PBEsol on rescaled r2SCAN geometries gives a neutral titanium vacancy in titanium monocarbide in No. 225 (after reconstruction, host C shifted off the ideal lattice positions, pure titanium as the reference for the removed atom) (remark: not checked against measurements) a formation enthalpy of 5.80 eV. r2SCAN+rVV10 gives RP-phase Ba$_3$Zr$_2$O$_7$ ((001) film at -2% biaxial strain, space group Ccce) (remark: not checked against measurements) a strain-induced energy change ΔE from the zero-stress state of 142.4 meV per formula unit and an average in-plane normal stress (positive in tension) of -5.5 GPa. r²SCAN predicts that interstitial H next to interstitial H in 2H-WSe2 in P63/mmc (2H polytype, at the measured lattice, charge 0, Ci but nearly C2h symmetry, atom: one of the defect's two H, with 1 H as neighbours) has a largest principal self-force constant with all other atoms frozen of 32.7 eV/Å², an on-site force constant along the intermediate principal axis (all other atoms fixed) of 1.20 eV/Å², a smallest eigenvalue of the on-site force-constant matrix with all other atoms held fixed of 0.73 eV/Å² and a harmonic zero-point energy difference (H minus D) of 58 meV. DD-r2SCAN predicts that a gallium vacancy in CuAu-I ordered InGaAs$_2$ (total magnetic moment 0 μB for q = -1 and 1 μB for q = -2) (remark: the spin is unsure; may be a broken-symmetry spin state; such values missed their lab check) has a vertical emission energy for radiative electron capture at charge state -1 of 0.06 eV, an optical ionization energy (vertical) for electron detrapping from charge -2 of 0.37 eV, a vertical transition energy for radiative hole capture, initial charge state -2 of 0.28 eV and a Franck-Condon photoionization energy for hole release from charge -1 of 0.59 eV. transition-state theory on optB88-vdW//r2SCAN+rVV10 predicts that isopropanol adsorbed on methylated amorphous SiO$_2$ with 2.8 Si-CH$_3$/nm² and 1.4 OH/nm² (model of SiOCH) (cell footprint 1.45 nm², gas pressure set to 10 Pa) (remark: not checked against measurements; one patch of a glass that a learned potential made; the slab may have a lower form) has a log10(equilibrium coverage) of the molecularly adsorbed species at 250 °C, as a fraction of sites and with reactions neglected of -4.4. HSE06 on r2SCAN+rVV10 geometries predicts that a freestanding (100)-oriented tetragonal Hf$_{0.5}$Zr$_{0.5}$O$_2$ (P42/nmc) thin film with a thickness of 8 cation layers (3 NH-for-O substitution(s) per 37 Å² surface cell on each side, layer-by-layer Hf/Zr ordering, indices of the 3.6 × 3.6 × 5.2 Å bulk cell) (remark: not checked against measurements; it may have no barrier to the lower form; sensitive to the arrangement of H; only metastable) has an absolute vacuum-level difference between the two surfaces of 0.00 eV. RPBE on r2SCAN geometries predicts that sodium diffusion by exchange with a vacancy in nickel monosilicide in No. 62 (replacing silicon, paired with a silicon vacancy, b the shortest and c the longest axis) (remark: not checked against measurements) has a solute–vacancy binding energy (positive = attractive) of 0.01 eV. transition-state theory on HSE06-D3(BJ)//r2SCAN+rVV10 gives the reaction O-H* + MoOCl4 → O-MoCl4(OH)* on amorphous Ta2O5 with 4.7 OH per nm² (1.27 nm² cell, gas at 10 Pa) (remark: r2SCAN+rVV10 missed its lab check on sticking probabilities; includes a surface proton's move; one patch of a glass that a learned potential made; the slab has a lower form; with estimated vibrations) a log10 of the first-order rate constant for reaction of the adsorbed species, in s⁻¹, at 250 °C of 5.8. HSE06 (partly with r2SCAN force constants) + T-matrix and Boltzmann transport predicts that calcium at the magnesium position in magnesia in No. 225 (defect conc. 1E20/cm³, charge 0) (remark: the same calculation in r2SCAN missed its lab check) has an average rate of phonon scattering by defects at 2 THz of 0.10 ns⁻¹, an average rate of phonon scattering by defects at 3 THz of 0.46 ns⁻¹, an average rate of phonon scattering by defects at 4 THz of 1.6 ns⁻¹, an average rate of phonon scattering by defects at 6 THz of 16 ns⁻¹, an average rate of phonon scattering by defects at 8 THz of 69 ns⁻¹ and an average rate of phonon scattering by defects at 12 THz of 130 ns⁻¹. ωB97M-V//r2SCAN+rVV10 gives the reaction O-H* + SiH3(NiPr2) → O-SiH3* + HNiPr2 (first ligand exchange) on 2×1-reconstructed Ge(100) with OH and H sharing each dimer and no alternation of the OH side along the row (lateral cell area of 1.28 nm²) (remark: r2SCAN+rVV10 missed its lab check on barriers; a higher saddle may lie on the way; the by-product is still bonded) an activation energy of the reverse reaction starting from the adsorbed products of 0.42 eV. HSE06 on r2SCAN geometries gives an O atom (bonded to 1 In, 1 Ga and 1 Zn; 2.84 Å from the defect) at interstitial H (charge +1; as a hydroxyl; nearest metals Ga at 2.4 Å, In at 2.5 Å, Ga at 2.7 Å, Ga at 2.8 Å and In at 3.2 Å) in amorphous indium gallium zinc oxide with an atomic ratio of In:Ga:Zn = 2:2:1 (remark: such values missed their lab check; a learned potential made the glass; the sign means little, as η is near 1) an electric quadrupole coupling constant C_Q of the O-17 nucleus of 5.14 MHz. PBEsol + Boltzmann transport with a constant mean free path gives orthorhombic tungsten telluride (r2SCAN-relaxed structure, a < b < c) (remark: the same calculation in r2SCAN missed its lab check; without dispersion, so weakly bound layers or chains may lie too far apart; its Fermi surface is small, so slight doping could change this greatly; so anisotropic that a polycrystal's value can lie far from the mean) a 1/(e·abs(mean R$_H$)) at 295 K of 0.130 ×10²² cm⁻³ and a Hall mobility at 295 K divided by the mean free path in nm of 3.01 cm²/(V s).